DD-PBE0 on HSE06 geometries predicts that Ir at an interstitial site in beta-trisilicon tetranitride (P6$_3$/m, no. 176) (charge -2, spin 1/2, about C3h symmetry, nucleus: N with 3 Si at 1.73 to 1.79 Å, 2.57 Å from the atom with the most spin, mean of 3 alike) (remark: this charge is never the stable one) has an isotropic ¹⁴N hyperfine coupling a of 11.7 MHz, an axial ¹⁴N hyperfine coupling b (A∥ = a + 2b) of 3.71 MHz, a quadrupole coupling eQVzz/h of ¹⁴N of -1.39 MHz and a net spin on the atom (in its Voronoi cell) of 0.068 electrons. r²SCAN on HSE06 geometries gives a complex of substitutional Mg on the B site and substitutional Mg on the B site in boron nitride (F-43m, no. 216) (charge -1, spin 1/2, about C2v symmetry, nucleus: N with 3 B at 1.51 to 1.53 Å and 1 Mg at 1.84 Å, 2.75 Å from the atom with the most spin, mean of 2 alike) (remark: in a test radical the isotropic part was over 25% off the all-electron value) an isotropic ¹⁴N hyperfine coupling a of 7.03 MHz and an axial ¹⁴N hyperfine coupling b (A∥ = a + 2b) of 6.45 MHz.